Computed values

* Ba3ZnO4 [R-3c, rhombohedral], (10-14) slab, top layer Ba, then O: DFT (r2SCAN) direction-averaged surface stress (tensile positive) 0.0 N/m
* SrPdGa3 [Cmcm, orthorhombic], (101) slab, top layer Ga, then SrPdGa: DFT (r2SCAN) direction-averaged surface stress (tensile positive) 1.0 N/m
* rhombohedral MoB2, (10-14) slab, top layer MoB2, then MoB2: DFT (r2SCAN) direction-averaged surface stress (tensile positive) 2.0 N/m
* In2TiO3 [Pnma, orthorhombic], (100) slab, top layer O, then O and In: r²SCAN+U direction-averaged surface stress (tensile positive) -0.2 N/m
* Rh2Al5 [P63/mmc, hexagonal], (10-10) slab, top layer half a plane of Al, then Al: DFT (r2SCAN) direction-averaged surface stress (tensile positive) 2.3 N/m
* Sc2TeSe2 [Immm, orthorhombic], (010) slab, top layer Sc2TeSe2, then Sc2TeSe2: r²SCAN+rVV10 direction-averaged surface stress (tensile positive) 0.8 N/m
* NiAs-type CoSe, (10-11) slab, top layer half a plane of Co, then Se: DFT (r2SCAN) direction-averaged surface stress (tensile positive) 1.4 N/m
* orthorhombic TiNiSi [Pnma], (001) surface, ending in Ti over Si: DFT (r2SCAN) direction-averaged surface stress (tensile positive) 2.6 N/m
* Y2Ti3Si4 [P21/c, monoclinic], (100) slab, top layer Si, then Y: DFT (r2SCAN) direction-averaged surface stress (tensile positive) 1.4 N/m
* CrF4 [C2/c, monoclinic], (310) slab, top layer F, then half a plane of F, F, half a plane of F, F, F, Cr2F, 2 F, half a plane of F, F, 2 Cr, 3 F, half a plane of F and F: r²SCAN+U+rVV10 direction-averaged surface stress (tensile positive) 0.0 N/m
* Y2Sc3Rh2 [C2/m, monoclinic], (010) slab, top layer Y2Sc3Rh2, then Y2Sc3Rh2: DFT (r2SCAN) direction-averaged surface stress (tensile positive) 1.6 N/m
* Ba2Mg3Si4 [C2/m, monoclinic], (001) slab, top layer Si, then Ba: DFT (r2SCAN) direction-averaged surface stress (tensile positive) 1.3 N/m
* PtSnTe [P213, cubic], (110) slab, top layer half a plane of Sn, then Pt2SnTe: DFT (r2SCAN) direction-averaged surface stress (tensile positive) -0.1 N/m
* AgInTiS3 [Cmcm, orthorhombic], (010) slab, top layer Ag, then In: DFT (r2SCAN) direction-averaged surface stress (tensile positive) -1.0 N/m
* Sc3AsP2 [P-3m1], (10-12) surface, ending in Sc3AsP2 over Sc3AsP2: DFT (r2SCAN) direction-averaged surface stress (tensile positive) 1.8 N/m
* PbPt2O4 [P-1, triclinic], (001) slab, top layer half a plane of Pt, then Pb: DFT (r2SCAN) direction-averaged surface stress (tensile positive) 0.6 N/m